Crystal & Space group & Method & Elastic constant C13 [GPa] & Elastic constant C33 [GPa] & Elastic constant C44 [GPa] & Poisson's ratio (Hill average) & Vickers hardness (empirical estimate) [GPa] & Longitudinal speed of sound in a polycrystal [km/s] \\
\hline
Al3AsSb2 & P3m1 & DFT (PBEsol) & 31.88 & 114.1 & 27.56 & 0.273 & 4.714 & 4.950 \\